Calculated properties

As2Ga3N (P3m1), at 3 GPa; MS-PBEl; near-Fermi-level density of states (DOS, window half-width ≈ 0.2 eV) 0.087 states/eV per atom
MnCo2Al (Fm-3m), -1.2% biaxial strain in the (111) plane; AM05; near-Fermi-level density of states (DOS, window half-width ≈ 0.2 eV) 0.522 states/eV per atom; average vF 1.574 10⁵ m/s; spin polarisation in the vicinity of the Fermi level 84.87 %; maximum local spin moment 2.569 Bohr magnetons; E_strain 5.245 meV per atom; average in-plane stress (tensile positive) -6.184 GPa
HfMo2Ta (P4/mmm); DFT-PBEsol; near-Fermi-level density of states (DOS, window half-width ≈ 0.2 eV) 1.185 states/eV per atom; average vF 4.725 10⁵ m/s; G_VRH 46.69 GPa; Hill-averaged Young's modulus 130.0 GPa; c11 288.4 GPa; c12 170.2 GPa
IrLaSb (P63/mmc), on the lattice of LaNiSb; DFT-PBEsol; near-Fermi-level density of states (DOS, window half-width ≈ 0.2 eV) 0.931 states/eV per atom; orientationally averaged unscreened plasma frequency 4.272 eV; ωp (basal plane) 4.359 eV; bare c-axis plasma frequency ωp,c 4.093 eV; ρ0λ averaged over transport directions 11.36 10⁻¹⁶ Ω m²; basal-plane ρλ 11.94 10⁻¹⁶ Ω m²
Rh3Ta (P63/mmc); hybrid DFT (HSE06); near-Fermi-level density of states (DOS, window half-width ≈ 0.2 eV) 0.517 states/eV per atom
In2Ga3N4Sb (R3m); BEEF-vdW; near-Fermi-level density of states (DOS, window half-width ≈ 0.2 eV) 0.128 states/eV per atom
MgTi5 (P-6m2); optB88-vdW; near-Fermi-level density of states (DOS, window half-width ≈ 0.2 eV) 1.053 states/eV per atom
AgMgSn (P63/mmc); rev-vdW-DF2 (remark: doubtful); near-Fermi-level density of states (DOS, window half-width ≈ 0.2 eV) 0.429 states/eV per atom
CsCl-type RuSi (Pm-3m), -3.6% uniaxial strain along [111]; WC; near-Fermi-level density of states (DOS, window half-width ≈ 0.2 eV) 0.095 states/eV per atom
BGe2Ru2Sr (P4/mmm); DFT (r2SCAN); near-Fermi-level density of states (DOS, window half-width ≈ 0.2 eV) 0.336 states/eV per atom; orientationally averaged unscreened plasma frequency 3.691 eV; ωp (basal plane) 3.619 eV; bare c-axis plasma frequency ωp,c 3.829 eV; ρ0λ averaged over transport directions 18.84 10⁻¹⁶ Ω m²; basal-plane ρλ 19.41 10⁻¹⁶ Ω m²
AlB2-type Si2Y, +1.2% shear strain between [0001] and [1-100]; vdW-DF-cx; near-Fermi-level density of states (DOS, window half-width ≈ 0.2 eV) 0.579 states/eV per atom; average vF 6.952 10⁵ m/s; E_strain 0.368 meV per atom; shear stress τ 0.551 GPa
Ga3InN3As (P3m1); DFT (r2SCAN); near-Fermi-level density of states (DOS, window half-width ≈ 0.2 eV) 0.124 states/eV per atom